Calculated properties

Crystal	Space group	Functional	Remark	Result
NiGe	P4/nmm	r²SCAN	-	hyperbolic bandwidth 0.00 eV; mean interband ε″ (800–2500 nm) 26
Hf2Nb2C3	C2/m	r²SCAN	-	450 nm reflectance 42 %; 550 nm reflectance 44 %; 633 nm reflectance 48 %; 650 nm reflectance 49 %
ordered AgTe0.5S1.5	Cmc21	r²SCAN+rVV10	-	electron occupation of the 4d subshell per silver atom 9.8; occupied Ag 4d band center relative to the valence band maximum -3.19 eV; electron occupation of the 5s subshell per tellurium atom 1.8; occupied Te 5s band center relative to the valence band maximum -12.07 eV; electron occupation of the 5p subshell per tellurium atom 3.2; electron occupation of the 3p subshell per sulfur atom 4.7
CaSc2Ni9	R-3m	r²SCAN	-	average volume per atom 13.3 A^3/atom
La7Sn3C2	Cmmm	r²SCAN	-	σ_abs/V for a small spherical nanoparticle in water at λ = 400–700 nm 15 μm²/μm³; σ_abs/V for a small spherical nanoparticle in water at λ = 700–1350 nm 5.5 μm²/μm³
VCoNi2	P4/mmm	r²SCAN	-	volume magnetization μ_0M 0.029 T; spin polarization at E_F 92 %
ScB4	P4/mbm	r²SCAN	-	L* (CIELAB colour) 70; colour parameter a* -5; b* value 6; chroma C* 8
La5Au3Al17	I4mm	r²SCAN	-	imaginary part of the dielectric constant due to interband transitions at 0.5 eV 88; imaginary part of the dielectric constant due to interband transitions at 0.75 eV 67; imaginary part of the dielectric constant due to interband transitions at 1 eV 52; imaginary part of the dielectric constant due to interband transitions at 1.25 eV 36; imaginary part of the dielectric constant due to interband transitions at 1.5 eV 28; imaginary part of the dielectric constant due to interband transitions at 2 eV 25
TiCuZn	P4/nmm	r²SCAN	-	bare Drude plasma energy 5.04 eV; minimum Drude plasma frequency over polarization directions 4.13 eV; lowest-energy plasmon 14.53 eV; LSPR quality factor −ε′/ε″ (λ = 633 nm) 0.21; solar absorptance α_s (opaque) 36 %; T_lum (film thickness 10 nm) 15 %
AgCr4SnSe8	F-43m	r²SCAN	-	intraband plasma frequency 1.67 eV; Fermi velocity v_F (rms) 2.95 ×10⁵ m/s; resistivity–mean free path product (ρλ) 61.4 ×10⁻¹⁶ Ω m²; current spin polarization -40 %
Ba4InSn3	Pmm2	r²SCAN	-	average volume per atom 40.5 A^3/atom
K3Pb2NbS6	C2/m	r²SCAN+rVV10	-	E above hull 42 meV/atom; energy of cohesion 4.00 eV atom⁻¹; crystal density 4.43 g/cm^3; heat of formation with spin-orbit effects included -1.110 eV atom⁻¹
Sc3Ir2In4	P-6	r²SCAN	-	magnetization M 0.03 μB/atom
C15H14O2S	P-1	r²SCAN+rVV10	-	main component V_zz of the EFG tensor at S 15.4 ×10²¹ V/m²; η_Q(S) 0.48; magnitude of the S quadrupole coupling constant 25.8 MHz; position of the highest-frequency peak in the sulfur NQR spectrum 13.4 MHz
C14H12N2NiO2	P21/c	r²SCAN+rVV10	-	CBM effective mass 3.60 m_e
Hf2Pt9Zn	P4/mmm	r²SCAN	-	L* (CIELAB colour) 82; colour parameter a* -1; b* value 0.00; chroma C* 1
CaTiPd6	P4/mmm	r²SCAN	metallic, and in good metals electrons carry most of the heat	Pugh's ratio B/G 2.73; P-wave velocity V_P 4.66 km s⁻¹; shear wave velocity 2.31 km s⁻¹; average sound speed v_avg 2.60 km s⁻¹; Θ_D 307 K; minimum lattice contribution to the thermal conductivity 0.82 W/m·K
La8Si3Sb3	C2	r²SCAN+rVV10	-	electron occupation of the 5s subshell per antimony atom 1.5; Sb 5s-band center vs. E_F (occupied states) -9.28 eV; electron occupation of the 5p subshell per antimony atom 3.6; Sb 5p-band center vs. E_F (occupied states) -2.55 eV
La3Rh7Cu2	R-3m	r²SCAN	-	G 42.6 GPa; elastic modulus 117 GPa; Poisson's ratio 0.37; crystal density 9.93 g/cm^3; hydrostatic bulk modulus 151 GPa; universal anisotropic index 1.2
CaLaRh2In4	Amm2	r²SCAN	-	σ_abs/V for a small spherical nanoparticle in water at λ = 400–700 nm 16 μm²/μm³; σ_abs/V for a small spherical nanoparticle in water at λ = 700–1350 nm 6.7 μm²/μm³
Rb2HfGe3O9	P63/m	r²SCAN	-	CBM effective mass 0.45 m_e
YbZnIn	P63/mmc	r²SCAN	-	main component V_zz of the EFG tensor at Zn 6.00 ×10²¹ V/m²; η_Q(Zn) 0.00; magnitude of the Zn quadrupole coupling constant 17.7 MHz; position of the highest-frequency peak in the zinc NQR spectrum 5.31 MHz; main component V_zz of the EFG tensor at In 15.7 ×10²¹ V/m²; η_Q(In) 0.00
Ca3CdBr6Cl2	C2/m	r²SCAN+rVV10	-	average Bader charge of Ca 1.58 e; average Bader charge of Cd 1.10 e; average Bader charge of Br -0.70 e; average Bader charge of Cl -0.82 e
C13H12N2O3	P-1	r²SCAN+rVV10	-	elastic stiffness constant C45 -1.4 GPa; elastic stiffness constant C46 -2.6 GPa; elastic stiffness constant C56 -1.6 GPa
Ba2Au6Si3	P-62m	r²SCAN	-	bare Drude plasma energy 3.82 eV; minimum Drude plasma frequency over polarization directions 3.55 eV; lowest-energy plasmon 11.66 eV; LSPR quality factor −ε′/ε″ (λ = 633 nm) 0.19; solar absorptance α_s (opaque) 44 %; T_lum (film thickness 10 nm) 37 %
YScW2C3	Cm	r²SCAN	-	average volume per atom 13.9 A^3/atom
Rb4YAc3Se8	R-3m	r²SCAN+rVV10	-	calculated bandgap energy 2.59 eV
Y6CSe5	C2/m	r²SCAN	-	first-neighbor distance r(Y–C) 2.53 Å; first-neighbor distance r(Y–Se) 2.86 Å
FeTiTe3	P21/m	r²SCAN+rVV10	-	E above hull 31 meV/atom; energy of cohesion 3.98 eV atom⁻¹; crystal density 5.96 g/cm^3; heat of formation with spin-orbit effects included -0.502 eV atom⁻¹
Ca2MgPd3Si4	P-4m2	r²SCAN	-	elastic stiffness constant C11 142 GPa; elastic stiffness constant C12 61.0 GPa; elastic stiffness constant C13 84.4 GPa; elastic stiffness constant C33 152 GPa; elastic stiffness constant C44 37.3 GPa; elastic stiffness constant C66 29.6 GPa
CaMgPtGa	C2/m	r²SCAN	-	calcium 3d density of states at the Fermi energy per eV per calcium atom 0.43; platinum 5d density of states at the Fermi energy per eV per platinum atom 0.21; gallium 4s density of states at the Fermi energy per eV per gallium atom 0.065; gallium 4p density of states at the Fermi energy per eV per gallium atom 0.63
RaBe2Si2O7	Pmn21	r²SCAN shifted to the HSE06 gap	-	RI at 589 nm (along a) 1.69; RI at 589 nm (along b) 1.70; refractive index n in the crystallographic c direction at λ = 589 nm 1.70